MnH2Se2O8 (P21/c, monoclinic)
functional: r²SCAN+U
rate of change of the band gap with pressure: -95.5 meV/GPa
calculated derivative of the band gap with respect to ln V: 2.41 eV
calculated dE_g^dir/d ln V: 2.42 eV
logarithmic derivative of the magnetic moment with respect to volume: 0.01
bulk modulus B: 25.2 GPa

C8H19AlCl2N2 (P21)
functional: r²SCAN+rVV10
rate of change of the band gap with pressure: 232 meV/GPa
calculated derivative of the band gap with respect to ln V: -2.09 eV
calculated dE_g^dir/d ln V: -2.15 eV
bulk modulus B: 9.0 GPa

monoclinic Ru$_2$CuSr$_6$O$_{12}$ (C2/m, no. 12)
functional: r2SCAN
rate of change of the band gap with pressure: -37.2 meV/GPa
calculated derivative of the band gap with respect to ln V: 4.61 eV
logarithmic derivative of the magnetic moment with respect to volume: 0.22
bulk modulus B: 124 GPa

Mg4Sb2O9 (P-1)
functional: r2SCAN
rate of change of the band gap with pressure: 35.8 meV/GPa
calculated derivative of the band gap with respect to ln V: -5.38 eV
calculated dE_g^dir/d ln V: -5.68 eV
bulk modulus B: 150 GPa

tetragonal ordered Hf$_{0.5}$Ti$_{0.5}$FeIrGa (P$\bar{4}$m2, no. 115)
functional: r2SCAN
rate of change of the band gap with pressure: 1.2 meV/GPa
calculated derivative of the band gap with respect to ln V: -0.27 eV
calculated dE_g^dir/d ln V: -0.29 eV
bulk modulus B: 224 GPa

hexagonal CoSrOSe (P6$_3$mc, no. 186)
functional: r2SCAN
rate of change of the band gap with pressure: -24.5 meV/GPa
calculated derivative of the band gap with respect to ln V: 1.54 eV
calculated dE_g^dir/d ln V: 1.34 eV
logarithmic derivative of the magnetic moment with respect to volume: 0.18
bulk modulus B: 62.7 GPa

Ta3SBr7 (Cm)
functional: r²SCAN+rVV10
rate of change of the band gap with pressure: -0.1 meV/GPa
calculated derivative of the band gap with respect to ln V: 0.00 eV
calculated dE_g^dir/d ln V: -0.08 eV
bulk modulus B: 28.9 GPa

LaCrO4(OH) (P21/c, monoclinic)
functional: r2SCAN
rate of change of the band gap with pressure: -21.8 meV/GPa
calculated derivative of the band gap with respect to ln V: 1.61 eV
calculated dE_g^dir/d ln V: 0.99 eV
bulk modulus B: 73.8 GPa

triclinic C$_8$H$_8$Ag$_2$N$_6$O$_{11}$Zn (P$\bar{1}$, no. 2)
functional: r²SCAN+rVV10
rate of change of the band gap with pressure: -40.7 meV/GPa
calculated derivative of the band gap with respect to ln V: 1.23 eV
calculated dE_g^dir/d ln V: 1.18 eV
bulk modulus B: 30.4 GPa

orthorhombic MnOHCl (Pnma, no. 62)
functional: r²SCAN+U+rVV10
rate of change of the band gap with pressure: 48.8 meV/GPa
calculated derivative of the band gap with respect to ln V: -1.86 eV
calculated dE_g^dir/d ln V: -2.04 eV
logarithmic derivative of the magnetic moment with respect to volume: 0.04
bulk modulus B: 38.0 GPa

Sc4Zr3O12 (P-1)
functional: r2SCAN
rate of change of the band gap with pressure: 10.1 meV/GPa
calculated derivative of the band gap with respect to ln V: -1.95 eV
calculated dE_g^dir/d ln V: -2.73 eV
bulk modulus B: 193 GPa

tetragonal TaCrPtO$_6$ (P4$_2$nm, no. 102)
functional: r²SCAN+U
rate of change of the band gap with pressure: 1.2 meV/GPa
calculated derivative of the band gap with respect to ln V: -0.28 eV
calculated dE_g^dir/d ln V: -0.11 eV
logarithmic derivative of the magnetic moment with respect to volume: 0.24
bulk modulus B: 244 GPa

rhombohedral MnP$_2$S$_6$ (R3, no. 146)
functional: r²SCAN+rVV10
rate of change of the band gap with pressure: 24.1 meV/GPa
calculated derivative of the band gap with respect to ln V: -0.53 eV
calculated dE_g^dir/d ln V: -0.01 eV
logarithmic derivative of the magnetic moment with respect to volume: 0.35
bulk modulus B: 22.0 GPa

SrCoO3 (P63/mmc)
functional: r²SCAN+U
rate of change of the band gap with pressure: -34.4 meV/GPa
calculated derivative of the band gap with respect to ln V: 3.52 eV
calculated dE_g^dir/d ln V: 3.54 eV
logarithmic derivative of the magnetic moment with respect to volume: 0.93
bulk modulus B: 102 GPa

C10H12N4O5S (P1)
functional: r²SCAN+rVV10
rate of change of the band gap with pressure: -34.2 meV/GPa
calculated derivative of the band gap with respect to ln V: 0.65 eV
calculated dE_g^dir/d ln V: 0.47 eV
bulk modulus B: 18.9 GPa

monoclinic HS$_2$IO$_8$ (P2$_1$/c, no. 14)
functional: r²SCAN+rVV10
rate of change of the band gap with pressure: -14.0 meV/GPa
calculated derivative of the band gap with respect to ln V: 0.26 eV
calculated dE_g^dir/d ln V: 0.51 eV
bulk modulus B: 18.8 GPa